crystal	system	functional	remark	isotropic ²⁵Mg hyperfine coupling a [MHz]	axial ²⁵Mg hyperfine coupling b (A∥ = a + 2b) [MHz]
B1 MgO	Li on the Mg site, charge +1, spin 1, about Cs symmetry, nucleus: Mg with 6 O at 2.01 to 2.23 Å, 2.23 Å from the atom with the most spin, mean of 2 alike	r2SCAN on HSE06 geometries	HSE06, which gave the structure, may spread the hole too far; the isotropic part lacks core polarization	1.81	-0.21